DFT results

* Ni$_2$Se$_3$ [P$\bar{3}$1c, trigonal]: HSE06 size of the largest magnetic moment inside any nickel atomic sphere 1.23 μ_B, size of the largest magnetic moment inside any selenium atomic sphere 0.14 μ_B
* Ba$_2$AuHfSe$_5$ [Cmc2$_1$, orthorhombic]: r2SCAN+rVV10 DOS(E$_F$) 0.18 per eV per atom
* MoPt$_2$Ge$_2$Si [Pmc2$_1$, orthorhombic]: r²SCAN DOS(E$_F$) 0.20 per eV per atom
* Sr$_4$AsNTe [Cmcm, orthorhombic]: r2SCAN+rVV10 V$_{zz}$ at the As nucleus -5.79 ×10²¹ V/m², As quadrupolar asymmetry parameter η$_Q$ 0.03, magnitude of the As quadrupole coupling constant 43.5 MHz, frequency of the uppermost As NQR line 21.8 MHz, V$_{zz}$ at the N nucleus 2.36 ×10²¹ V/m², N quadrupolar asymmetry parameter η$_Q$ 0.10
* C$_4$H$_{16}$As$_2$N$_2$O$_8$ [P2$_1$/c, monoclinic]: r2SCAN+rVV10 hole effective mass along b 11 m0, m$_h$* at 28° from [10$\bar{1}$] 21 m0
* holmium chromate (HoCrO$_4$) [I4$_1$22, tetragonal]: r2SCAN+U shifted to the HSE06 gap long-wavelength limit of the optical refractive index n$_∞$ 2.16, clamped-ion dielectric permittivity ε(∞) 4.68, n at 589 nm 2.52, Δn(λ → ∞) 0.177, birefringence value (Δn) at λ = 589 nm 0.146, direct absorption edge (α = 1 μm⁻¹) 2.33 eV
* PdS2 [P21/c]: r2SCAN+rVV10 shifted to the HSE06 gap n(589 nm) for E ⊥ bc 2.80, RI at 589 nm (along c) 4.26, n$_b$(589 nm) 4.63
* Ca$_3$(BO$_3$)P [P6$_3$/mmc, hexagonal]: r²SCAN average Ca Bader charge 1.53 e, average B Bader charge 2.41 e, average P Bader charge -2.13 e, average O Bader charge -1.62 e
* FePtGaO$_6$ [P$\bar{3}$1c, trigonal]: r2SCAN+U number of electrons in occupied 4p states per Ga atom 0.6, centroid of the occupied Ga 4p PDOS (E$_{VBM}$ = 0) -4.47 eV, number of electrons in occupied 2p states per O atom 4.9, centroid of the occupied O 2p PDOS (E$_{VBM}$ = 0) -3.16 eV
* Rb2PbTh2Te6 [C2/m]: r2SCAN + spin-orbit coupling hole-band spin splitting 0.00 meV, linear spin-splitting coefficient for holes 0.00 eV Å, spin-orbit-induced spin splitting in the conduction band 0.00 meV, CB spin-splitting coefficient α 0.00 eV Å
* Mg(CH$_2$N$_5$)$_2$·4H$_2$O [P$\bar{1}$, triclinic]: r2SCAN+rVV10 shifted to the HSE06 gap long-wavelength limit of the optical refractive index n$_∞$ 1.65, clamped-ion dielectric permittivity ε(∞) 2.71, n at 589 nm 1.67, Δn(λ → ∞) 0.250, birefringence value (Δn) at λ = 589 nm 0.267, Abbe value 45
* KAmGeS$_4$ [P2$_1$, monoclinic]: r2SCAN+rVV10 shifted to the HSE06 gap refractive index at 589 nm nearly normal to the ab plane 2.29, n$_b$(589 nm) 2.51, refractive index at 589 nm in a direction 4° from the a axis 2.65
* C15 HfNi2 [Fd-3m]: r²SCAN average QTAIM atomic volume of Hf 13.6 Å³, average QTAIM atomic volume of Ni 13.4 Å³
* CsNaCuAs [P2$_1$/m, monoclinic]: r2SCAN+rVV10 V$_{zz}$ at the Cs nucleus -5.60 ×10²¹ V/m², Cs quadrupolar asymmetry parameter η$_Q$ 0.17, magnitude of the Cs quadrupole coupling constant 0.465 MHz, frequency of the uppermost Cs NQR line 0.099 MHz, V$_{zz}$ at the Na nucleus 2.15 ×10²¹ V/m², Na quadrupolar asymmetry parameter η$_Q$ 0.08
* Ag$_3$RuI$_2$F$_6$ [C2/m, monoclinic]: r2SCAN shifted to the HSE06 gap theoretical absorption onset energy minus bandgap 0.06 eV, direct absorption edge (α = 10 μm⁻¹) 1.26 eV, direct contribution to the absorption coefficient at 589 nm 5.3 per μm, photovoltaic efficiency limit of a 0.5 μm film from direct optical transitions 27.1 %
* C$_{15}$H$_{10}$CsNO$_5$ [P2$_1$, monoclinic]: r2SCAN+rVV10 elastic modulus c$_{44}$ 4.2 GPa, elastic modulus c$_{55}$ 9.9 GPa, elastic modulus c$_{66}$ 4.0 GPa, elastic modulus c$_{15}$ -5.0 GPa, elastic modulus c$_{25}$ -4.1 GPa, elastic modulus c$_{35}$ -8.9 GPa